Task: estimate the PBEsol result for a (112̄0) slab of GaAl₃P₂As₂ in P3m1, no. 156 (7.9 Å thin film).
Answer: E_surf 0.76 J/m2

Task: estimate the r²SCAN result for a (110) slab of ScZr₃Cu₄ in P4/mmm, no. 123 (9.1 Å thin film).
Answer: E_surf 1.55 J/m2

Q: What does PBEsol give for the (100) surface of BaIr2BAs in I4mm (9.9 Å film)?
A: The E_surf is 1.39 J/m2.

Task: estimate the HISS result for the (110) surface of NbVRu2 in P4/mmm (4.1 Å film) (remark: doubtful: it includes the strain energy of another functional's geometry).
Answer: E_surf 3.10 J/m2

Task: estimate the HSE06 result for a (100) slab of Cu₈Si in I4/mmm, no. 139 (15.0 Å thin film) (remark: doubtful: it includes the strain energy of another functional's geometry).
Answer: E_surf 1.46 J/m2

Q: What does HSE06 give for the (100) surface of RbMgBi in P4/nmm (9.9 Å film)?
A: The E_surf is 0.36 J/m2.

Task: estimate the r²SCAN result for a (100) slab of BaAu₂GaAl in I4̄m2, no. 119 (4.5 Å thin film).
Answer: E_surf 0.89 J/m2

Q: What does HSE06 give for a (101̄0) slab of Rb₂LiRhBr₆ in P3̄m1, no. 164 (6.3 Å thin film)?
A: The E_surf is 0.09 J/m2.